Computed values

When NaPrO2 in I4_1/amd, No. 141 is calculated with DFT (r2SCAN), the electron DOS effective mass is 0.42 m₀, the NC (300 K) is 6.8e+18 cm⁻³, the energy separation between the two lowest conduction bands is 0.41 eV, the hole mass is 1.0 m₀, the hole DOS effective mass is 9.9 m₀ and the NV (300 K) is 7.9e+20 cm⁻³.
We ran r2SCAN+rVV10 on Sn4Bi2Sb in R-3m, No. 166 and found that its mean Sn Bader volume is 27.8 Å^3, its mean Bi Bader volume is 33.8 Å^3 and its mean Sb Bader volume is 32.5 Å^3.
We ran DFT (r2SCAN) on Rb7Au5O2 in Immm and found that its NN Au–O separation is 2.01 Å, its NN Rb–O separation is 2.66 Å and its NN Rb–Au separation is 3.45 Å.
We ran r2SCAN+rVV10 on C15H9BrMnN3O3 in P-1 and found that its nitrogen 2p occupation number per atom is 3.6, its occupied N 2p band center relative to the valence band maximum is -5.80 eV, its hydrogen 1s occupation number per atom is 0.7, its occupied H 1s band center relative to the valence band maximum is -6.47 eV, its bromine 4p occupation number per atom is 5.5 and its occupied Br 4p band center relative to the valence band maximum is -1.51 eV.
We ran r2SCAN+rVV10 shifted to the HSE06 gap on Ba2U(SH)S4 in Cmc2_1, No. 36 and found that its calculated E_onset − Eg is 0.40 eV, its optical absorption edge at 10 μm⁻¹ (direct transitions only) is 3.41 eV, its direct absorption coefficient at 589 nm is 0.00 per μm and its ideal solar cell efficiency for a 0.5 μm thick absorber with direct absorption only is 7.3 %.
When KTlNiF6 in P-31c, No. 163 is calculated with r2SCAN+U, the electron effective mass is 0.96 m₀.
When MgPdF6 in R-3, No. 148 is calculated with GW (G₀W₀@r2SCAN), the calculated lowest direct bandgap is 5.71 eV, the QP renormalization factor Z_VBM is 0.75, the quasiparticle renormalization factor Z at the CBM is 0.77, the calculated band gap including spin-orbit coupling is 5.70 eV and the calculated direct band gap with SOC is 5.70 eV.
When NaInBr4 in P2_12_12_1, No. 19 is calculated with r2SCAN+rVV10, the sodium electric field gradient (Vzz) is -0.43 ×10²¹ V/m², the asymmetry parameter η of the Na EFG tensor is 0.31, the magnitude of the Na quadrupole coupling constant is 1.08 MHz, the highest zero-field quadrupole resonance frequency of the Na nuclei is 0.547 MHz, the indium electric field gradient (Vzz) is 2.70 ×10²¹ V/m² and the asymmetry parameter η of the In EFG tensor is 0.76.